DFT results

According to PET-MAD-S 1.6 (machine-learned potential), AgInAl3 in I4mm has a largest normal-mode wavenumber at the simulation cell's Brillouin-zone center of 371.2 cm^-1. At the PET-OMAD-S (machine-learned potential) level, SrMgGe in Pnma shows a largest normal-mode wavenumber at the simulation cell's Brillouin-zone center of 243.0 cm^-1. According to MACE-MPA-0 (machine-learned potential), GdCoGe$_3$ in Fmm2 has a largest normal-mode wavenumber at the simulation cell's Brillouin-zone center of 300.8 cm^-1. According to r2SCAN meta-GGA, SiGe2 in Cm has a largest normal-mode wavenumber at the simulation cell's Brillouin-zone center of 409.7 cm^-1. At the r2SCAN+D4 level, Fr$_2$Cs$_3$HBr$_4$ in Cm shows a largest normal-mode wavenumber at the simulation cell's Brillouin-zone center of 437.6 cm^-1. According to HSE06 hybrid DFT, Y4FeRuNi2 in I4/mmm (remark: doubtful: the cells may be in different spin or electronic states, so their differences needn't come from the stated change) has a largest normal-mode wavenumber at the simulation cell's Brillouin-zone center of 219.0 cm^-1 and an E$_{mix}$ (ref. Y$_2$RuNi and Y$_2$FeNi, both P4/mmm) of 138.0 meV/atom. According to DFT (PBEsol), ordered Zn$_{0.5}$Cd$_{0.5}$Al$_{1.5}$Ga$_{0.5}$O$_4$ in P$\bar{1}$ has a largest normal-mode wavenumber at the simulation cell's Brillouin-zone center of 712.3 cm^-1 and an E$_{mix}$ (ref. ZnCdGa$_4$O$_8$ and ZnCdAl$_4$O$_8$, both C2/m) of 10.55 meV/atom. At the r2SCAN meta-GGA level, Cs2Li4BiSb in Pmm2 shows a largest normal-mode wavenumber at the simulation cell's Brillouin-zone center of 389.8 cm^-1 and an E$_{mix}$ (ref. CsLi$_2$Sb and CsLi$_2$Bi, both Pmmn) of 0.759 meV/atom.